crystal; theory; remark; N_i migration barrier, [-111] direction [eV]; N_i migration barrier, [2-57] direction [eV]
N diffusion along the Σ13 (431)[-111] STGB in bcc Mo; DFT (PBEsol); the same calculation in r2SCAN missed its lab check; 0.92; 1.36